Task: estimate the HSE06 result for a Hf atom (bonded to 5 O at 2.04 to 2.14 Å and 1 Hf at 3.39 Å; 2.1 Å from the defect's centre; 3.3 Å into the amorphous HfO2 from the SiO2/HfO2 interface nearest the channel's upper face) at an O vacancy (charge 0; 3.5 Å into the amorphous HfO2 from the SiO2/HfO2 interface nearest the channel's upper face) in a stack of HfO₂/SiO₂/Si(110) (remark: one small model of the interface).
Answer: ground-state Hf partial charge from intrinsic atomic orbitals 1.25 e